{"formula": "amorphous InGaZnO4 of low density (4.75 g/cm³)", "case": "O atom (bonded to 2 Ga and 1 Zn at 1.82 to 2.01 Å) (the lower in coupling of 2 such), defect-free, quenched sample 2", "xc": "HSE06 on r²SCAN geometries", "remark": "such values missed their lab check; a learned potential made the glass", "¹⁷O quadrupole coupling constant (C_Q) [MHz]": 4.33}